Calculated properties

LiHf₂S₄ in Fd3̄m | r2SCAN+rVV10, from the Fermi surface | mean plasma frequency 2.89 eV
Zr₂CH₂ in P3̄m1 | DFT (r2SCAN) | formation energy -0.91 eV per atom
(1 0 3) Sr₂CaGa₈ surface in Immm | DFT (r2SCAN) | surface energy 0.83 J/m²
NdOBr in P4/nmm | r2SCAN+rVV10 (remark: 4f moments left out) | net magnetic moment 0.00 μB per atom
RuAsTe in P2₁/c | hybrid DFT (HSE06) | theoretical least direct gap 1.15 eV
PdAu in I4₁/amd | DFT (PBEsol) | phonon-limited resistivity at 300 K along the best direction, with spin-orbit coupling 4.27 μΩ cm | ratio of the highest to the lowest resistivity by direction, with spin-orbit coupling 1.13 | phonon-limited resistivity at 77 K by Ziman's formula, with spin-orbit coupling 0.80 μΩ cm | rise of the phonon-limited resistivity with temperature at 300 K, with spin-orbit coupling 0.352 % per K | Drude lifetime of the electrons at 300 K, with spin-orbit coupling 43.2 fs | plasma energy in PBEsol, with spin-orbit coupling 5.05 eV
ThVO₄Br in C2/m | r2SCAN+rVV10 | net magnetic moment 0.00 μB per atom
K2NaMoO3F3 in R3 | r2SCAN+rVV10 | density 3.49 g/cm³ | energy above competing phases -39 meV/atom | cohesive energy 4.75 eV/atom
BaNb₂O₆ in Cm | DFT (r2SCAN) | electronic permittivity 5.02 | lowest optical vibration at Γ 64 cm⁻¹ | highest vibration at Γ, with the longitudinal shift 993 cm⁻¹ | mean frequency of the polar vibrations 85 cm⁻¹
zinc-blende GaSb in F4̄3m | r2SCAN+rVV10 | bulk modulus 56 GPa [observed: bulk modulus 56.5 GPa]
WP in P6̄m2, spin-orbit: if heavy | the bands' velocities (r2SCAN, with PBEsol's spin-orbit correction) | plasma energy in r2SCAN, with any correction for spin-orbit coupling 5.94 eV
Mg₂ScS₃ in P3̄m1 | r2SCAN+rVV10, for the best-conducting or the mean polarisation | photon energy at which transitions between bands give an ε2 of 1 for the best-conducting or the mean polarisation 1.74 eV | energy of the lowest plasmon for the best-conducting or the mean polarisation 1.51 eV
SnGeBr₈ in F4̄3m | hybrid DFT (HSE06) | theoretical least direct gap 3.14 eV | theoretical band gap with spin-orbit coupling 2.97 eV
Ni₅O₈ in R3̄m, temperature: 300 | Boltzmann equation in the hybrid HSE06 | mean width of the phonons, as a share of their frequency, at 300 K by the Boltzmann equation in HSE06 0.71 % | share of the lattice thermal conductivity that is tunnelling between modes at 300 K by the Boltzmann equation in HSE06 1.24 %
CaGe₂As₂ in R3̄m | r2SCAN+rVV10 | formation energy -0.49 eV per atom
W₇N in Amm2 | DFT (r2SCAN) | resistivity at 300 K 18.5 μΩ cm